| compound | space group | case | functional | remark | specific surface energy [J m-2] |
|---|---|---|---|---|---|
| lead(II) sulfide | P63mc, No. 186 | (11-20) facet, 6.2 Å film | revPBE | - | 0.39 |
| NbMoAs4 | C2/m, No. 12 | (100) facet, 4.2 Å film | GGA-PBE | - | 0.51 |
| Li2AgSn2 | I41/amd | (001) surface, 19.8 Å film | GGA-PBE | doubtful: it includes the strain energy of another functional's geometry | 1.04 |
| CaCdGeP2 | P63mc, No. 186 | (11-20) facet, 4.0 Å film | MACE-MPA-0+D3(BJ) (machine-learned potential) | - | 0.77 |
| HfZrPdPtSi2 | Pmc21 | (010) surface, 7.5 Å film | MACE-MPA-0 (machine-learned potential) | - | 1.94 |
| SnCuO2 | P4/nmm, No. 129 | (100) facet, 3.8 Å film | PET-OMAD-S (machine-learned potential) | - | 0.41 |
| Au3Ag | C2/m, No. 12 | (010) facet, 5.7 Å film | PW91 | doubtful: it includes the strain energy of another functional's geometry | 1.23 |
| ilmenite-type nickel(II) titanate | - | (0001) facet, 13.8 Å film | MACE-MPA-0 (machine-learned potential) | - | 1.88 |